First-principles data

We ran HSE06 on Cl_O in amorphous In-Ga-Zn-O (In:Ga:Zn = 2:1:1) (site: O, original neighbors: Ga 1.86 Å, Ga 1.88 Å, Zn 2.10 Å, In 2.14 Å) (remark: a learned potential made the glass; not checked against measurements; one site in one model) and found that its reaction energy E$_r$ for occupying the vacant O site from ½Cl$_2$ (charge state going from 0 to +1, electron chemical potential at the CBM, negative if downhill) is -1.35 eV and its reaction energy E$_r$ for occupying the vacant O site from ½Cl$_2$ (charge state going from +2 to +1, electron chemical potential at the CBM, negative if downhill) is -1.54 eV.

When Ag on Al's site in wurtzite AlN (space group P63mc) (in its lowest form at each charge) is calculated with r²SCAN (remark: not checked against measurements), the relaxation volume of the defect with charge 0 is 8.8 Å³, the formation energy sensitivity to equibiaxial tensile strain in the (001) plane for the defect with charge 0, ∂E$_{form}$/∂ε is -197 meV/%, the dE_f/dε for uniaxial stress ∥ [100] (ε > 0 in tension, q = 0, min. over orientations) is -112 meV/% and the strain sensitivity of the defect formation energy under [100] uniaxial tensile stress, signed maximum over orientations (q = 0) is -49 meV/%.

We ran scalar-relativistic r²SCAN on a pair of neutral F and Se atoms in vacuum (lowest electronic state found, unrestricted calculation) and found that its spin-squared expectation value ⟨S²⟩ at 1 Å is 0.76, its spin-squared expectation value ⟨S²⟩ at 1.1 Å is 0.76, its spin-squared expectation value ⟨S²⟩ at 1.2 Å is 0.76, its spin-squared expectation value ⟨S²⟩ at 1.3 Å is 0.76, its spin-squared expectation value ⟨S²⟩ at 1.4 Å is 0.76 and its spin-squared expectation value ⟨S²⟩ at 1.5 Å is 0.75.

When an O atom (bonded to 2 In, 1 Ga and 1 Zn; 3.20 Å from the defect) at an O vacancy (charge 0; the missing O was bonded to 1 In, 1 Ga and 2 Zn; nearest metals Ga at 1.5 Å, Zn at 1.7 Å, In at 2.3 Å, Zn at 2.6 Å and Zn at 3.3 Å) in InGaZnO$_4$ with an amorphous structure is calculated with HSE06 on r²SCAN geometries (remark: such values missed their lab check; a learned potential made the glass; the sign means little, as η is near 1), the C_Q(¹⁷O) is 1.42 MHz.

When the gas-phase ion-pair formation e⁻ + AlCl(NMe2)2 → AlCl(NMe2)⁺ + NMe2⁻ + e⁻ is calculated with B2GP-PLYP-D3(BJ)//ωB97X-D3(BJ) (remark: not checked against measurements), the thermodynamic threshold (T = 0 K) is 10.49 eV.

When the surface reaction HF_ads → F_ads + H_ads on the Si termination of IrSi(011) (cell parameters b < a < c) is calculated with RPBE//rev-vdW-DF2, the activation energy from the adsorbed reactant is 0.29 eV and the apparent activation barrier, referenced to the gas-phase reactant is 0.16 eV.

We ran transition-state theory on optB88-vdW//r²SCAN+rVV10 on the reaction RuCp2 → C10H9Ru* + H* (by C-H scission, on the surface's metal atoms; RuCp2 = bis(cyclopentadienyl)ruthenium) at a full inhibitor layer of trimethoxy(propyl)silane (bound by Si(nPr)(OMe)3 → SiC5H13O2* + CH3O*; 1.7 per nm²), less one molecule per cell, on TiN (100), bare (cell footprint 1.78 nm², gas pressure set to 10 Pa) (remark: not checked against measurements; assumes that the H is carried off; from a constrained structure, not a true saddle; other bonds change too; with estimated vibrations) and found that its lg(r$_{net}$ / s⁻¹) per site, competing pathways excluded, T = 150 °C is 3.8, its lg(r$_{net}$ / s⁻¹) per site, competing pathways excluded, T = 250 °C is 3.4 and its lg(r$_{net}$ / s⁻¹) per site, competing pathways excluded, T = 350 °C is 3.1.

When a W atom (in Cl3W; bonded to 3 Cl, and to 3 W of the surface) of reacted WCl5 (split into Cl3W (on W) and 2 × Cl (on W)) on bare W(110) (coverage 0.88 per nm²) is calculated with PBEsol ΔSCF on r²SCAN+rVV10 geometries (remark: its lab check passed, but had no case like this; other products may be lower; less sure for a transition metal in a compound), the W 4f7/2 binding energy (referenced to the Fermi level, calibrated to one measured line) is 31.41 eV and the W 4f7/2 binding energy shift relative to the substrate peak is 0.02 eV.